DFT results

Compound, System, Theory, Remark, Result
α-quartz SiO2(10-10) hydroxylated with 7.6 vicinal silanols per square nanometre, "reaction O-H* + InMe3 → O-InMe2* + CH4 (first ligand exchange), surface supercell of 1.31 nm²", transition-state theory on r²SCAN+rVV10, this method missed its lab check on barriers, log10 of the rate constant in s⁻¹ from the adsorbed state at 400 °C 10.2
(2×1) dimer reconstruction of silicon (100) bearing one chemisorbed hydrogen atom on each dimer atom, "reaction Si-H* + InEt3 → Si-InEt2* + C2H6 (ligand exchange on a hydrogen-ended surface), simulation cell of area 1.18 nm²", transition-state theory on r²SCAN+rVV10, not checked against measurements, log10 of the rate constant (s⁻¹) for reaction from the adsorbed state at 100 °C 0.9; log10 of the rate constant (s⁻¹) for reaction from the adsorbed state at 200 °C 3.3; log10 of the rate constant (s⁻¹) for reaction from the adsorbed state at 300 °C 4.9; log10 of the rate constant (s⁻¹) for reaction from the adsorbed state at 400 °C 6.0